We ran r2SCAN meta-GGA on Ta<sub>5</sub>Ru<sub>6</sub>Pd (Immm) and found that its ΔH<sub>f</sub> is -0.39 eV per atom.
When Tl<sub>3</sub>GeF<sub>7</sub> (Cm) is calculated with r²SCAN+rVV10, the ΔH<sub>f</sub> is -2.35 eV per atom.
When FrUF<sub>6</sub> (R-3) is calculated with r²SCAN+U, the ΔH<sub>f</sub> is -3.66 eV per atom.
We ran r²SCAN+rVV10 on RbIrTe<sub>2</sub> (R-3m) and found that its ΔH<sub>f</sub> is -0.61 eV per atom.